Simulation summary

Formula	Space group	System	Functional	Remark	Formation energy E_f [eV]
Ag2NaSbBr6	R3	neutral silver vacancy defect (site 1 of 2), 30-atom simulation cell, with respect to the elemental phases	r2SCAN+D3(BJ)-ATM	-	1.06
Co8HfMg3	P3m1	neutral magnesium-on-cobalt antisite (site 3 of 4), 36-atom simulation cell, with respect to the elemental phases	GGA-PBEsol	-	1.03
CuRh2Zr	Fm-3m	neutral zirconium-on-copper antisite, 32-atom simulation cell, with respect to the elemental phases	r²SCAN	-	-2.03
NiIr9V2	P4/mmm	neutral nickel vacancy defect, 48-atom simulation cell, with respect to the elemental phases	GGA-PBEsol	-	1.98
Zn3HgS3Te	Cm	neutral mercury vacancy defect, 32-atom simulation cell, with respect to the elemental phases	PBEsol+D3(BJ)	doubtful: it includes the strain energy of another functional's geometry	0.76
CaPt6B2	P-31m	neutral C interstitial, 27-atom cell, from the pure elements	HSE	doubtful: it includes the strain energy of another functional's geometry	2.23
AlSr	Cmcm	neutral aluminum vacancy defect (4-fold site), 32-atom simulation cell, Al-rich chemical potentials	HSE	doubtful: it includes the strain energy of another functional's geometry	1.09
Pt6YB2	P6/mmm	neutral yttrium vacancy defect, 54-atom simulation cell, with respect to the elemental phases	DFT-LDA	doubtful: it includes the strain energy of another functional's geometry	5.99